First-principles data

Formula & Symmetry & Case & experiment & Method & Remark & Result \\
\hline
RuIr2Cu2Al4 & #5 & Au-for-Ru substitution, 1 in 4 & - & r2SCAN & - & cell parameter a 5.667 Å; unit-cell parameter b 5.681 Å; lattice parameter c 9.274 Å; average nearest-neighbor distance at the 8-coordinate dopant site 2.610 Å; ΔV/V (per-atom volumes) 0.771 % \\
ZrVN2 & #156 & - & - & r2SCAN & - & cell parameter a 3.128 Å; lattice parameter c 14.71 Å \\
Ge2As2Te5 & #164 & Sb-for-As substitution, 1 in 8 & - & r²SCAN+rVV10 & - & cell parameter a 4.129 Å; lattice parameter c 16.97 Å; average nearest-neighbor distance at the 6-coordinate dopant site 3.036 Å; ΔV/V (per-atom volumes) 1.290 % \\
Sc5ZrRh4 & #123 & Y-for-Sc substitution (site 1 of 3), 1 in 20 & - & r2SCAN & - & cell parameter a 3.231 Å; lattice parameter c 17.38 Å; average nearest-neighbor distance at the 8-coordinate dopant site 2.853 Å; ΔV/V (per-atom volumes) 0.988 % \\
CsCl-type ruthenium monosilicide & #221 & Fe-for-Si substitution, 1 in 16 & - & r2SCAN & - & cell parameter a 2.916 Å; average nearest-neighbor distance at the 8-coordinate dopant site 2.564 Å; ΔV/V (per-atom volumes) 0.248 % \\
Pb2AsI & R3m & - & - & r2SCAN & - & cell parameter a 4.376 Å; lattice parameter c 24.55 Å \\
CuNiO2 & - & thin (100)-oriented layer, about 7 Å thick (on the ordered crystal's own axes) & - & PBEsol & - & cell parameter a 2.813 Å; unit-cell parameter b 5.471 Å; average nearest-neighbor distance 1.976 Å; thickness t measured between outermost atomic centres 5.465 Å \\
Nb2Fe3Si & #194 & Mo-for-Fe substitution, 1 in 18 & - & PBEsol & doubtful & cell parameter a 4.798 Å; lattice parameter c 7.792 Å; average nearest-neighbor distance at the 6-coordinate dopant site 2.479 Å; ΔV/V (per-atom volumes) 1.469 % \\
1T-TiS2 & P-3m1 & - & a = 3.41, c = 5.702 Å (298 K, powder X-ray diffraction) & r²SCAN+rVV10 & - & cell parameter a 3.410 Å; lattice parameter c 5.741 Å \\
Tl2MnSnTe4 & #121 & Zn-for-Tl substitution, 1 in 8 & - & r2SCAN & not the ground state & cell parameter a 8.609 Å; lattice parameter c 7.094 Å; average nearest-neighbor distance at the 10-coordinate dopant site 3.548 Å; ΔV/V (per-atom volumes) -1.634 % \\
BiSbTe3 & #31 & - & - & r²SCAN+D3(BJ) & - & cell parameter a 4.293 Å; unit-cell parameter b 13.04 Å; lattice parameter c 12.25 Å \\
Nb2Mn3Rh & #194 & - & - & r2SCAN & - & cell parameter a 4.747 Å; lattice parameter c 8.298 Å \\
Sc2GaAl3N6 & #99 & Pb-for-Al substitution (site 3 of 3), 1 in 12 & - & r2SCAN & - & cell parameter a 3.047 Å; lattice parameter c 12.84 Å; average nearest-neighbor distance at the 6-coordinate dopant site 2.313 Å; ΔV/V (per-atom volumes) 3.200 % \\
Li4HgP2 & R-3m & Mn substituting for Li (6-fold site), 1 in 16 & - & r2SCAN & - & cell parameter a 4.305 Å; lattice parameter c 24.46 Å; average nearest-neighbor distance at the 6-coordinate dopant site 2.623 Å; ΔV/V (per-atom volumes) -1.221 % \\
KBiSeTe & #160 & Cl-for-Se substitution, 1 in 7 & - & r2SCAN & - & cell parameter a 4.496 Å; lattice parameter c 23.51 Å; average nearest-neighbor distance at the 6-coordinate dopant site 3.239 Å; ΔV/V (per-atom volumes) 1.556 % \\
Zr3Ta2C5 & #12 & Hf-for-Ta substitution, 1 in 6 & - & r2SCAN & - & cell parameter a 10.84 Å; unit-cell parameter b 3.259 Å; lattice parameter c 7.995 Å; average nearest-neighbor distance at the 6-coordinate dopant site 2.306 Å; ΔV/V (per-atom volumes) 0.848 % \\
CoPt2Ni2 & I4mm & Ag substituting for Pt (next to 4 Co, 4 Ni and 4 Pt), 1 in 10 & - & r2SCAN & - & cell parameter a 2.692 Å; lattice parameter c 17.64 Å; average nearest-neighbor distance at the 12-coordinate dopant site 2.692 Å; ΔV/V (per-atom volumes) 0.684 % \\
CdHg6Te7 & #1 & - & - & PBEsol & - & cell parameter a 4.605 Å; unit-cell parameter b 7.965 Å; lattice parameter c 13.80 Å \\
NbIrCo2 & #123 & Mn-for-Co substitution, 1 in 16 & - & PBEsol & - & cell parameter a 3.724 Å; lattice parameter c 3.665 Å; average nearest-neighbor distance at the 12-coordinate dopant site 2.625 Å; ΔV/V (per-atom volumes) 0.324 % \\
Sr2Ni4SnAs3 & #115 & Pb-for-Sn substitution, 1 in 4 & - & r2SCAN & - & cell parameter a 4.255 Å; lattice parameter c 9.962 Å; average nearest-neighbor distance at the 4-coordinate dopant site 2.578 Å; ΔV/V (per-atom volumes) 0.599 % \\
InGa6P4As3 & Cm & - & - & r2SCAN & - & cell parameter a 6.867 Å; unit-cell parameter b 3.964 Å; lattice parameter c 22.82 Å \\
Ta2WMo2Si3 & #15 & Pb-for-Ta substitution, 1 in 8 & - & r2SCAN & - & cell parameter a 11.05 Å; unit-cell parameter b 9.748 Å; lattice parameter c 5.056 Å; average nearest-neighbor distance at the 15-coordinate dopant site 3.004 Å; ΔV/V (per-atom volumes) 1.747 % \\
titanium triselenide & #11 & - & - & r²SCAN+D3(BJ) & - & cell parameter a 5.312 Å; unit-cell parameter b 3.544 Å; lattice parameter c 9.243 Å \\
V2MoSi & #131 & Hf-for-vanadium substitution, 1 in 16 & - & r2SCAN & - & cell parameter a 4.740 Å; lattice parameter c 4.865 Å; average nearest-neighbor distance at the 14-coordinate dopant site 2.830 Å; ΔV/V (per-atom volumes) 1.831 % \\
SrMgIrO6 & #149 & - & - & r2SCAN & - & cell parameter a 5.207 Å; lattice parameter c 5.294 Å \\
Ti4NiCu & #123 & - & - & r2SCAN & - & cell parameter a 2.962 Å; lattice parameter c 10.15 Å \\
Mn3Co & #225 & Fe-for-Mn substitution (next to 8 Mn), 1 in 24 & - & PBEsol & doubtful & cell parameter a 5.614 Å; average nearest-neighbor distance at the 8-coordinate dopant site 2.420 Å; ΔV/V (per-atom volumes) 0.087 % \\
La2Sb & Pnma & - & La2Sb (I4/mmm): density 6.87 g/cm³ (298 K, X-ray density) & r2SCAN & - & cell parameter a 7.337 Å; unit-cell parameter b 4.960 Å; lattice parameter c 10.69 Å; D_calc 6.825 g/cm^3; average nearest-neighbor distance 3.336 Å; minimum atomic pair distance r_min 3.334 Å \\
In3GaSe2S2 & #8 & - & - & r²SCAN+D3(BJ) & - & cell parameter a 11.26 Å; unit-cell parameter b 3.912 Å; lattice parameter c 9.572 Å \\
ScZr5N6 & #12 & - & - & r2SCAN & - & cell parameter a 5.597 Å; unit-cell parameter b 9.707 Å; lattice parameter c 5.592 Å \\
HP2-silicon disulfide & - & Ru-for-Si substitution (site 1 of 3), 1 in 12 & - & HSE06 & - & cell parameter a 7.461 Å; unit-cell parameter b 7.566 Å; lattice parameter c 15.42 Å; average nearest-neighbor distance at the 4-coordinate dopant site 2.211 Å; ΔV/V (per-atom volumes) 1.812 % \\
body-centered cubic vanadium & - & - & a = 3.02 Å (cubic), density 6.1 g/cm³ (bcc) & r2SCAN & - & cell parameter a 2.986 Å; D_calc 6.356 g/cm^3; average nearest-neighbor distance 2.586 Å; avg. distance from V to its 8 NNs 2.586 Å \\